With RPBE-D3//r2SCAN+rVV10, we obtain for SiMe4 adsorbed on bare α-Al2O3(0001) (molecular adsorbate, areal density 0.73 nm⁻²) (remark: not checked against measurements) an adsorption energy (negative if bound) of -0.72 eV. With DFT-r2SCAN, we obtain for a Ga atom (bonded to 4 O; 3.56 Å from the defect) at an O vacancy (charge +2; the missing O was bonded to 1 In, 1 Ga and 1 Zn; nearest metals Ga at 1.9 Å, In at 2.1 Å, Zn at 2.3 Å, Zn at 3.2 Å and Zn at 3.3 Å) in non-crystalline In–Ga–Zn oxide with [In]:[Ga]:[Zn] = 1:1:4 (remark: not checked against measurements; a learned potential made the glass; includes a lasting rearrangement of the glass; without the cell's charged background, about 0.2 eV higher per unit of positive charge; with the core hole its sign may differ) a ΔEB(Ga 1s, initial state) with respect to the pristine-film Ga average of 0.30 eV and a Ga 1s binding energy shift in the initial-state approximation, relative to the same atom without the defect of 0.24 eV. With PBE0-D3(BJ)//ωB97X-D3(BJ), we obtain for the gas-phase reaction e + CrI → I⁺ + Cr + 2e (remark: not checked against measurements; includes a large, rough spin-orbit shift) a thermochemical onset at 0 K of 12.96 eV. Calculations on one Cu atom adsorbed on the Rh(111) slab with an applied equibiaxial tensile strain of 1.5% with transition-state theory on r2SCAN+rVV10 with PBEsol's prefactor (remark: not checked against measurements; the slab's magnetism may be an artefact) yield a single-path hopping rate in the most favorable direction at 25 °C of 1.6e+10 s⁻¹ and a single-path hopping rate in the most favorable direction at 100 °C of 4.2e+10 s⁻¹. With RPBE, we obtain for nickel monosilicide (NiSi) in Pnma, no. 62 (MnP structure, setting with c > a > b, under uniaxial compressive stress along [010]) (remark: not well converged with the k-mesh, so an early peak may not be real) a compressive true stress σ_true at 18% compressive strain of 9.54 GPa, a compressive true stress σ_true at 20% compressive strain of 12.7 GPa, a compressive true stress σ_true at 22% compressive strain of 17.3 GPa, a compressive true stress σ_true at 24% compressive strain of 22.7 GPa, a compressive true stress σ_true at 26% compressive strain of 29.1 GPa and a compressive true stress σ_true at 27% compressive strain of 30.6 GPa. Calculations on the removal of one surface atom as SiH4(g) on Si(111) with a full top-site H termination (one H per top Si atom) after adsorbing 10.4 H per nm² (in-plane supercell area: 1.15 nm2) with rev-vdW-DF2//r2SCAN+rVV10 (remark: not checked against measurements; a rebuilt layer, which a real surface needn't reach; an upper bound) yield a lowest-energy removal cost among the sites examined, any ligands taken off the surface of 3.70 eV. Calculations on PH3 adsorbed on a-SiO2 slab with 4.1 surface OH per nm² (1.45 nm² periodic slab model) with ωB97M-V//r2SCAN+rVV10 (remark: not checked against measurements; one patch of a glass that a learned potential made; the slab has a lower form) yield a non-dissociative adsorption energy (negative if bound) of -0.46 eV. Calculations on NiCp2 adsorbed on bare anatase TiO2(101) (molecular adsorbate, areal density 0.86 nm⁻²) with rev-vdW-DF2//r2SCAN+rVV10 (remark: not checked against measurements; the gap nearly closes, so it's sensitive to the cell and method) yield an adsorption energy (negative if bound) of -0.66 eV. Calculations on a vacancy of Ga in zinc-blende GaAs in F-43m (charge 0, spin 3/2, about C3v symmetry, nucleus: Ga with 4 As at 2.45 to 2.46 Å, 6.19 Å from the atom with the most spin, mean of 3 alike) with PBEsol on HSE06 geometries (remark: not a gapped ground state in this method; rough, as it's sensitive to the k-mesh; the isotropic part lacks core polarization) yield an isotropic hyperfine parameter a(⁶⁹Ga) of 6.70 MHz and a ⁶⁹Ga anisotropic hyperfine parameter b (A∥ = a + 2b) of 1.05 MHz. Calculations on the gas-phase ion-pair formation e⁻ + SeCl(OEt) → Se(OEt)⁺ + Cl⁻ + e⁻ with PBE0-D3(BJ)//ωB97X-D3(BJ) (remark: not checked against measurements) yield a thermochemical onset at 0 K of 7.66 eV. With ωB97M-V//r2SCAN+rVV10, we obtain for the reaction N-Hf(NEtMe)3* + NH3 + NH3 → N-Hf(NH2)(NEtMe)2* + HNEtMe + NH3 (co-reactant's ligand exchange; following N-H* + Hf(NEtMe)4 → N-Hf(NEtMe)3* + HNEtMe; the grafted Hf is bonded to one NH and one NH2 of the surface) on β-Si3N4(0001) with 6.0 NH2 and 6.0 NH per nm² (1.50 nm² cell) (remark: r2SCAN+rVV10 missed its lab check on barriers) an activation energy with respect to the adsorbed reactant of 1.14 eV, an ETS − E(separated reactants) of 0.31 eV, a backward barrier from the adsorbed products of 0.73 eV and an energetic span δE, max(Ej − Ei) with state j after state i, desorption included of 1.24 eV. With rev-vdW-DF2, we obtain for the reaction SiH3CH3* → CH3* + SiH3* on Co/Si-terminated CoSi(100) (remark: not checked against measurements) a reaction energy for separately adsorbed reactants and products of -0.07 eV.